Formula & Symmetry & Case & Theory & Remark & Result \\
\hline
CdCl2-type CdBr2 & R-3m & neutral Br interstitial, 36-atom cell, Br-rich & r2SCAN+D3(BJ) & doubtful: it includes the strain energy of another functional's geometry & formation enthalpy 1.68 eV \\
NiAs & - & (11-20) film, about 7 Å thick, with Co for the outermost Ni & PBE & - & D(E) averaged from about 0.2 eV below to about 0.2 eV above E$_{F}$ 0.609 states/eV per atom \\
hexagonal VWS4 & P-6m2, No. 187 & tantalum incorporated on the tungsten sublattice, sublattice concentration 1/4 & PBE+D3(BJ) & - & D(E) averaged from about 0.4 eV below to about 0.4 eV above E$_{F}$ 0.398 states/eV per atom; spin polarisation near the Fermi level -18.32 %; total spin magnetic moment of the cell 3.196 Bohr magnetons; largest local spin magnetic moment μ$_{spin}$ 0.672 Bohr magnetons \\
Ta2NbAl9 & C2/m & (100) surface, 6.8 Å film & PBE & - & D(E) averaged from about 0.2 eV below to about 0.2 eV above E$_{F}$ 0.453 states/eV per atom \\